Simulation summary

initially bare amorphous Al2O3, after replacing 5.4 O per nm² by 2 Br each, reaction O(surface) + 2 HBr(g) → 2 Br(surface) + H2O(g), 1.11 nm² cell by r2SCAN+rVV10 (remark: not checked against measurements; a rebuilt layer, which a real surface needn't reach; one patch of a glass that a learned potential made; the slab may be too thin) => mean reaction energy (from zero up to this coverage) -0.71 eV, mean reaction energy (from 2.7 per nm² up to this coverage) 0.04 eV
amorphous mixed oxide of indium, gallium and zinc in the atomic proportions 2:1:3, O atom (bonded to 2 In and 1 Ga; 2.33 Å from the defect) at interstitial H (charge +1; as a hydroxyl; nearest metals Zn at 2.6 Å, Ga at 2.8 Å, In at 2.8 Å, In at 2.8 Å and Ga at 2.9 Å) by HSE06 on r2SCAN geometries (remark: such values missed their lab check; a learned potential made the glass; includes a lasting rearrangement of the glass) => quadrupole coupling C_Q of ¹⁷O 4.81 MHz
GaMe3 adsorbed on Ge(111), with one Cl on each top Ge atom, coverage 0.80 per nm², intact by r2SCAN+rVV10 => shortest nonbonded distance from adsorbate Ga to surface Cl 3.70 Å
baddeleyite-type HfO2, pair made of a substitutional Lu impurity at the Hf site and a substitutional Lu impurity at the Hf site (LuHf–LuHf), net spin 1 μB at charge -1 and 0 μB at charge -2, in a metastable form at charge -1 by r2SCAN meta-GGA (remark: one charge is never the lowest (negative U); the pair isn't bound at some charges; from an extrapolated curve; such values missed their lab check) => relaxation energy (charge -1, from the geometry of charge -2) 0.32 eV, Huang Rhys factor (charge -1, from the geometry of charge -2) 4.9